DFT results

formula  functional  z(In) − z(top atoms of clean surface) [Å]  off-centre displacement of the indium atom [Å]  minimum In–Rh interatomic distance [Å]  q_Bader(In) [e]  Δr_max (host atoms) [Å]
single In-for-Rh substitution in the uppermost atomic plane of Rh(100)  rev-vdW-DF2  0.49  0.49  2.78  0.53  0.05